Simulation summary

crystal; case; functional; remark; result
the reaction NH3* → NH2* + H* on Mo(110) precovered with 1.1 C6H6 per nm²; 1.75 nm² cell; harmonic transition-state theory on rev-vdW-DF2; this method missed its lab check on clean surfaces' barriers; "log10 of the forward rate constant in s⁻¹ (200 °C) 5.7; log10 of the forward rate constant in s⁻¹ (300 °C) 6.9; log10 of the forward rate constant in s⁻¹ (400 °C) 7.7; log10 of the backward rate constant in s⁻¹ (300 °C, per site at unit coverages) -1.0"
reaction dmpd* + O* → CH3C(CH)CHC(CH2)CH3* + OH* on Ru(0001); dmpd: 2,4-dimethylpentadienyl; harmonic transition-state theory on r²SCAN+rVV10//rev-vdW-DF2; the same calculation in rev-vdW-DF2 missed its lab check on barriers; "log10 of the forward rate constant in s⁻¹ (200 °C, per site at unit coverages) -1.9; log10 of the forward rate constant in s⁻¹ (300 °C, per site at unit coverages) 0.8; log10 of the forward rate constant in s⁻¹ (400 °C, per site at unit coverages) 2.6; log10 of the backward rate constant in s⁻¹ (300 °C, per site at unit coverages) 3.7"